With HSE06 ΔSCF on r2SCAN+rVV10 geometries, we obtain for a surface Hf atom (bonded to 6 O, and to N of the adsorbate; 0.9 Å below the adsorbate-free surface's top heavy atom) beside the adsorbed product of the step O-H* + O-Hf(NMe2)3* → (O)2Hf(NMe2)2* + HNMe2 (earlier: Hf(NMe2)4 binds at O-H and loses NMe2 as HNMe2) on (001)-oriented monoclinic HfO2 after surface hydroxylation (7.6 × 10¹⁴ OH/cm² in bridging sites) (coverage 0.95 per nm²) (remark: its lab check passed, but had no case like this; its calibration, in a metal, may not carry over; the product may have lower forms; less sure for a transition metal in a compound) a Hf 4f7/2 core-level binding energy (CLBE, from the surface's pre-adsorption vacuum level, aligned to one measured peak) of 21.35 eV.